Calculated properties

compound	symmetry	case	functional	remark	WF [eV]
MgRu2Al3	-	(110) film, about 9 Å thick (on the ordered crystal's own axes), with Ga for the outermost Al	OFR2	-	4.31
Mo1 Pd2(0001)	R3̄m	20.2 Å thick layer	DFT (PBEsol)	-	4.34
Ga1 Sb1 Sr1(110)	Pnma	8.3 Å thick layer	DFT (r2SCAN)	-	3.39
Ca1 Ga2 Pt1(001)	Cmcm	13.8 Å thick layer	r²SCAN+SOC	-	4.19
CaAu2Al	R-3m	(11-20) surface, 6.7 Å film	HSEsol	-	3.18
CaYIr	F-43m	(110) surface, 11.9 Å film	optB86b-vdW	-	3.26
Al3 Cu1 Ni1(112̄0)	R3m	6.9 Å thick layer	DFT (PBEsol)	-	4.32
Te6 V1 Zr2	-	neutral tellurium vacancy (Vac_Te) (next to 1 V and 2 Zr) in a sheet, simulation box of 27 atoms	HISS	doubtful: this k-mesh is coarse for a metal	5.13
N5 Nb2 Zr3(100)	C2/m	13.8 Å thick layer	DFT (PBEsol)	-	4.48
MoRuGe	-	(11-20) film, about 8 Å thick (on the ordered crystal's own axes), with Pd for the outermost Ru	DFT (r2SCAN)	-	4.74
Rh1 Y2 Zn6(112̄0)	P3̄m1	11.1 Å thick layer	r²SCAN+SOC	-	4.09
Ga2 Nb1 V2	-	(001) film, t_film ≈ 10 Å, surface ∥ parent {110}_tet	DFT-LDA	-	3.42
Ge1 Rh2 Si1 Sr1(110)	P4/nmm	4.2 Å thick layer	DFT (r2SCAN)	-	3.56
B1 La1 N1 Pt1(100)	P4/nmm	9.5 Å thick layer	rMS-RPBEl	-	2.86
Al1 In8	-	(100) film, slab thickness of about 10 Å	DFT (r2SCAN)	-	3.85
Mg1 Pd1 Sr1	-	(100) film, about 8 Å thick, with nickel in place of the outermost palladium	hybrid DFT (HSE06)	-	3.47